{"compound": "bct In(101)/orthorhombic Si2N2O(010) stack", "method": "r2SCAN+rVV10", "closest atomic contact across the interface [Å]": 2.18, "interfacial dipole [eV]": -1.45}